Simulation summary

crystal & case & functional & H-O distance (new bond in the second product) [Å] & H-O Mayer bond order (new bond in the second product) \\
\hline
the gas-phase silylation Pt(acac)2 + SiHCl3 → Pt(SiCl3)(acac) + Hacac & Hacac: acetylacetone (enol), acac: acetylacetonate & ωB97X-D3(BJ) & 1.01 & 0.86 \\